First-principles data

formula; case; method; remark; defect density required to reduce the lattice thermal conductivity by 10% at 300 K [cm⁻³]; defect density required to reduce the lattice thermal conductivity by 50% at 300 K [cm⁻³]
3C-SiC; Ta_C defect, charge state +1, off-center Ta, free-carrier scattering neglected; r²SCAN + T-matrix and Boltzmann transport; "this method missed its lab check on dopants that give free carriers; the defect's scattering is probably a little low; may not be converged in the phonon mesh"; 1.1e+18; 2.3e+19